Compound	Symmetry	System	Theory	Remark	Result	lab value
m-hafnium dioxide	-	titanium substituting for hafnium complexed with nitrogen at an interstitial site (Ti_{Hf}–N_{i})	DFT-HSE06	Ti_Hf–N_i can rearrange into a lower defect; N_i can rearrange into a lower defect	binding energy (positive if bound) for (Ti_{Hf}-N_{i})^3+ formed from Ti_{Hf}^0 + N_{i}^3+ 1.10 eV; binding energy (positive if bound) for (Ti_{Hf}-N_{i})^2+ formed from Ti_{Hf}^0 + N_{i}^2+ 0.53 eV; binding energy (positive if bound) for (Ti_{Hf}-N_{i})^+ formed from Ti_{Hf}^0 + N_{i}^+ 0.64 eV; binding energy (positive if bound) for (Ti_{Hf}-N_{i})^- formed from Ti_{Hf}^0 + N_{i}^- 0.39 eV	-
BaSb2O6	P-31m	(10-10) surface, ending in half a plane of BaO2 over Sb, from the bulk band edges	DFT-HSE06	-	ionization potential 7.74 eV	-
tetragonal zinc diphosphide	-	silicon substituting for phosphorus (Si_{P}), 8b site (0.18, 0.7, 0.44)	r2SCAN with HSE06 band edges	further charges may be stable	0–0 transition energy for electron capture starting from charge state 0 1.34 eV; Franck–Condon relaxation energy on electron trapping by the 0 charge state 0.15 eV; average phonon energy for electron capture in charge state 0 35 meV; lower-bound Huang-Rhys factor for capture of an electron by the defect with charge 0 4.4; classical electron capture barrier for charge state 0 2.32 eV; luminescence band maximum for radiative capture of an electron by the defect with charge 0 1.19 eV	-
ordered CdTe0.25Se0.75	R3m	tellurium-on-cadmium antisite (Te_{Cd}), 3a position (0, 0, 0.49), optimal growth conditions for forming this defect	r2SCAN+rVV10 with HSE06 band edges	further charges may be stable	defect formation energy at the valence band maximum (q = +2) 1.87 eV; defect formation energy at the valence band maximum (q = +1) 1.64 eV; defect formation energy at the valence band maximum (q = 0) 1.75 eV; defect formation energy at the valence band maximum (q = -1) 2.82 eV; defect formation energy at the valence band maximum (q = -2) 4.04 eV	-
4H-carborundum	-	beryllium substituting for silicon (Be_{Si}), Wyckoff position 2b at (1/3, 2/3, 0.25)	DFT-HSE06	-	emission FWHM at 300 K for electron capture in charge state -1 0.56 eV	-
AgCrTiS4	I212121	neutral Ag vacancy, Ag-rich	DFT-r2SCAN	-	E_f (unrelaxed) 0.93 eV	-
As1 Ca4 N1 Se1(1 0 0)	I4mm	outermost layer As1 Ca4 N1 Se1, subsurface As1 Ca4 N1 Se1	DFT-r2SCAN	-	filled surface-state level above E_v 0.20 eV; mean in-plane tensile surface stress 0.4 N/m	-
open-framework elemental silicon (Si24)	Cmcm	substitutional nitrogen atom (N_{Si}), on the 8f position with (x, y, z) = (0, 0.03, 0.09)	r2SCAN with HSE06 band edges	-	donor level (+/0) above E_v 0.65 eV; donor ionization energy (+/0) 0.38 eV; acceptor ionization energy (0/−) 0.69 eV; acceptor level (0/−) below E_c 0.34 eV	Si (Fd-3m): defect level below the conduction band 0.045 eV (for N, donor, implanted nitrogen), defect level below the conduction band 0.19 eV (for N, donor, off-center substitutional)